First-principles data

Calculations on the (10-10) surface of Mg (P63/mmc) (16.5 Å slab, relaxed in the 1×1 cell, cut between atomic planes 1.83 Å apart, for the Mg atom 0.76 Å below the outermost atom) with r2SCAN yield an outward displacement from the ideal bulk position of 0.09 Å, a lateral displacement relative to the bulk-terminated position of 0.00 Å and a closest Mg–Mg separation of 3.117 Å.

Calculations on Zn2SnO4 (P4122) with Mo on 3.12% of the Zn sites (7.7×10²⁰ cm⁻³) (periodic array of neutral dopants, site beside 6 O, at the undoped r2SCAN lattice, no spin-orbit coupling) with r2SCAN (remark: not checked against measurements) yield a Fermi velocity relative to that of the undoped band, corrected for supercell zone folding of 0.98, a fraction of spectral weight remaining in the unfolded band at the Fermi surface (FS) of 99 %, a relative Mo weight in the band's Fermi-surface states of 0.7 % and a contribution of the replaced host atom to the band at the Fermi surface before doping of 0.6 %.

With r2SCAN, we obtain for an O atom (bonded to 2 Ga and 1 Zn; 2.51 Å from the defect) at an O vacancy with one H 2.4 Å away (charge -1; as H on metal; the missing O was bonded to 1 In, 1 Ga and 2 Zn; the metals nearest to the vacant site are Zn at 1.5 Å, Zn at 1.6 Å, In at 2.0 Å, Ga at 3.0 Å and Ga at 3.6 Å) in amorphous 1:1:2 indium-gallium-zinc oxide (remark: not checked against measurements; a learned potential made the glass; it may ionize in a larger cell; metals trap two of the electrons, and in HSE06 such forms are almost never as stable as charge +1; includes a lasting rearrangement of the glass; without the cell's charged background, about 0.2 eV higher per unit of positive charge; with the core hole its sign may differ) an O 1s binding energy shift in the initial-state approximation, relative to the O mean in the pristine film of -0.86 eV and a ΔEB(O 1s, initial state) with respect to the same site in the defect-free cell of -0.38 eV.

Calculations on a surface Mo atom (bonded to 10 Mo, and to Ti and Br of the adsorbate; level with the adsorbate-free surface's top heavy atom; one of 4 alike) beside reacted TiBr4 (split into Br2Ti (on Mo) and 2 × Br (on Mo)) on adsorbate-free Mo (110) facet (coverage = 0.89/nm2) with r²SCAN ΔSCF on r²SCAN+rVV10 geometries (remark: its lab check passed, but had no case like this; other products may be lower) yield an EB(Mo 3d5/2) (EF = 0, calibrated to one experimental line) of 227.65 eV, a Mo 3d5/2 binding energy shift relative to the substrate peak of -0.24 eV, an initial-state contribution to the substrate-referenced molybdenum 3d5/2 binding-energy shift of -0.19 eV and a final-state (screening) contribution to the Mo 3d5/2 binding energy shift from the substrate line of -0.05 eV.

Calculations on an Be atom dissolved interstitially in amorphous W2C (largest-void insertion with ionic relaxation, mean of the per-site values) with PBEsol on r²SCAN geometries (remark: the same calculation in r2SCAN missed its lab check; a learned potential made the glass; the glass settled further at some sites; single hops understate the barrier to diffusion) yield a single-hop diffusion barrier, easiest hop of 1.54 eV and a solution energy at the saddle point of the lowest-barrier hop, relative to bulk Be of 1.09 eV.

With HSE06 on r²SCAN geometries, we obtain for an In atom (bonded to 5 O; 2.21 Å from the defect) at an O vacancy holding two H (charge 0; as two H on metals; the missing O was bonded to 3 In; nearest metals In at 1.8 Å, In at 2.2 Å, In at 2.3 Å, In at 3.1 Å and In at 3.3 Å) in amorphous In-Zn oxide (In:Zn = 5:1) (remark: such values missed their lab check, which had only other elements; a learned potential made the glass; includes a lasting rearrangement of the glass) a quadrupole coupling constant C_Q of ¹¹⁵In of 297 MHz.

With r2SCAN, we obtain for a Zn atom (bonded to 4 O; 3.53 Å from the defect) at interstitial H (charge -1; as a hydroxyl; nearest metals Zn at 2.3 Å, Zn at 2.3 Å, Zn at 2.5 Å, Zn at 2.5 Å and In at 2.6 Å) in a-InZnO (In:Zn = 1:5) (remark: such values missed their lab check; a learned potential made the glass; it may ionize in a larger cell; metals trap two of the electrons, and in HSE06 such forms are almost never as stable as charge +1) a ⁶⁷Zn quadrupole coupling constant (C_Q) of 33.2 MHz and an electric field gradient asymmetry parameter of 0.51.

Calculations on MoO2Cl2 on the Si-terminated (112) surface of tetragonal MoSi2 bearing 4.0 N(CH3)2 species per nm² (lateral cell area: 1.24 nm²) with RPBE//rev-vdW-DF2 (remark: the same calculation in rev-vdW-DF2 missed its lab check on clean surfaces; the surface itself rearranges; it may split as it lands) yield an E_ads (negative if bound) of -0.11 eV.